Simulation summary

Crystal  System  Method  Remark  Result
a-Al2O3 slab with 7.2 surface OH per nm²  reaction O-H* + MoO2Cl2 → O-MoO2Cl* + HCl at a full inhibitor layer of 1,2,4-triazole (bound by triazole + OH* → C2H2N3* + H2O; 2.7 per nm²), 1.11 nm² cell, gas at 10 Pa  transition-state theory on HSE06-D3(BJ)//r2SCAN+rVV10  not checked against measurements; from a constrained structure, not a true saddle; one patch of a glass that a learned potential made; the slab has a lower form; with estimated vibrations  log10(r_net / s⁻¹) per site at 250 °C, competing reactions neglected 2.1; log10(r_net / s⁻¹) per site at 400 °C, competing reactions neglected 1.6; log10(r_net / s⁻¹) per site at 550 °C, competing reactions neglected 1.3
amorphous Si3N4 film surface with NH2 and NH site densities of 4.3 and 4.3 nm⁻², respectively  reaction N-H* + HfCp2Cl2 → N-Hf(C5H5)2Cl* + HCl (HfCp2Cl2 = dichlorobis(cyclopentadienyl)hafnium) at a full inhibitor layer of acetic acid (bound by AcOH + NH2* → C2H3O2* + NH3; 4.3 per nm²), less one molecule per cell,, 1.16 nm² cell, gas at 10 Pa  transition-state theory on rev-vdW-DF2//r2SCAN+rVV10  not checked against measurements; a spectator ligand has slipped on or left its metal; its edge-sharing tetrahedra may be unusually reactive; one patch of a glass that a learned potential made; the slab has a lower form; with estimated vibrations  log10(r_net / s⁻¹) per site at 150 °C, competing reactions neglected -28.2; log10(r_net / s⁻¹) per site at 250 °C, competing reactions neglected -23.3; log10(r_net / s⁻¹) per site at 350 °C, competing reactions neglected -19.9
a-SiO2 slab with 4.1 surface OH per nm²  reaction O-[C4H12NSi]* + MoOF4 → O-MoOF3* + [C4H12NSi]F at a full inhibitor layer of bis(dimethylamino)dimethylsilane (bound by SiMe2(NMe2)2 + H* → SiC4H12N* + C2H7N; 2.1 per nm²), 1.45 nm² cell, gas at 10 Pa  transition-state theory on optB88-vdW//r2SCAN+rVV10  not checked against measurements; one patch of a glass that a learned potential made; the slab has a lower form; with estimated vibrations  log10(r_net / s⁻¹) per site at 250 °C, competing reactions neglected -10.0; log10(r_net / s⁻¹) per site at 400 °C, competing reactions neglected -8.0; log10(r_net / s⁻¹) per site at 550 °C, competing reactions neglected -6.7
bare Ru(0001)  reaction RuO4 → RuO3* + O* at a full inhibitor layer of 1,3-dimethylimidazol-2-ylidene (bound by IMe → C5H7N2* + ½ H2; 3.8 per nm²), less one molecule per cell,, 1.57 nm² cell, gas at 10 Pa  transition-state theory on optB88-vdW//r2SCAN+rVV10  not checked against measurements; a structure isn't fully relaxed; from a constrained structure, not a true saddle; its electronic state is in doubt; other bonds change too; with estimated vibrations  log10(r_net / s⁻¹) per site at 150 °C, competing reactions neglected 4.3; log10(r_net / s⁻¹) per site at 250 °C, competing reactions neglected 4.3; log10(r_net / s⁻¹) per site at 350 °C, competing reactions neglected 4.2
a-HfO2 slab with 6.7 surface OH per nm²  reaction [CHO2]* + HfCl4 → Cl* + [CHO2]HfCl3* at a full inhibitor layer of HCOOH (bound by HCOOH + OH* → CHO2* + H2O; 6.7 per nm²), less one molecule per cell,, 1.19 nm² cell, gas at 10 Pa  transition-state theory on optB88-vdW//r2SCAN+rVV10  not checked against measurements; from a constrained structure, not a true saddle; in the adsorbed product the ligand only bridges to the surface; one patch of a glass that a learned potential made; other bonds change too; the product can fall back, so it assumes a further step that takes 1 s; with estimated vibrations  log10(r_net / s⁻¹) per site at 150 °C, competing reactions neglected -0.7; log10(r_net / s⁻¹) per site at 250 °C, competing reactions neglected -2.4; log10(r_net / s⁻¹) per site at 350 °C, competing reactions neglected -4.1
W (110), bare  reaction NMe3 → C3H8N* + H* (by C-H scission; NMe3 = trimethylamine), 1.13 nm² cell, gas at 10 Pa  transition-state theory on optB88-vdW//r2SCAN+rVV10  r2SCAN+rVV10 missed its lab check on sticking probabilities  log10(r_net / s⁻¹) per site at 150 °C, competing reactions neglected 4.5; log10(r_net / s⁻¹) per site at 250 °C, competing reactions neglected 4.5; log10(r_net / s⁻¹) per site at 350 °C, competing reactions neglected 4.4; log10(r_net / s⁻¹) per site at 450 °C, competing reactions neglected 4.1
bare Mo(110)  reaction Mo(CO)6 → Mo(CO)5* + CO* at a full inhibitor layer of butanethiol (bound by BuSH → C4H9S* + ½ H2; 5.9 per nm²), 1.54 nm² cell, gas at 10 Pa  transition-state theory on r2SCAN+rVV10  not checked against measurements; a higher saddle may lie on the way; from a constrained structure, not a true saddle; other bonds change too; the inhibitors move aside, over an unknown barrier; the top may be a constrained point on the way into the layer; with estimated vibrations  log10(r_net / s⁻¹) per site at 150 °C, competing reactions neglected -17.6; log10(r_net / s⁻¹) per site at 250 °C, competing reactions neglected -14.7; log10(r_net / s⁻¹) per site at 350 °C, competing reactions neglected -12.7
bare Cu(111)  reaction Ru(EtCp)2 → C14H17Ru* + H* (by C-H scission; Ru(EtCp)2 = bis(ethylcyclopentadienyl)ruthenium) at a full inhibitor layer of diethyl sulfide (bound by Et2S → C4H9S* + ½ H2; 2.7 per nm²), 1.48 nm² cell, gas at 10 Pa  transition-state theory on optB88-vdW//r2SCAN+rVV10  not checked against measurements; an unconfirmed saddle; assumes that the H is carried off; the inhibitors move aside, over an unknown barrier; with estimated vibrations  log10(r_net / s⁻¹) per site at 150 °C, competing reactions neglected -11.1; log10(r_net / s⁻¹) per site at 250 °C, competing reactions neglected -9.1; log10(r_net / s⁻¹) per site at 350 °C, competing reactions neglected -7.7